DFT results

compound & space group & theory & result \\
\hline
Zr$_{2}$GeSb & R$\bar{3}$m, no. 166 & r²SCAN & interband contribution to ε$_{2}$ at 3 eV 15; interband contribution to ε$_{2}$ at 5 eV 11 \\
AlNi$_{3}$Sc$_{3}$ & Cmcm, no. 63 & r²SCAN & interband contribution to ε$_{2}$ at 0.5 eV 90; interband contribution to ε$_{2}$ at 0.75 eV 58; interband contribution to ε$_{2}$ at 1 eV 38; interband contribution to ε$_{2}$ at 1.25 eV 28; interband contribution to ε$_{2}$ at 1.5 eV 22; interband contribution to ε$_{2}$ at 2 eV 17 \\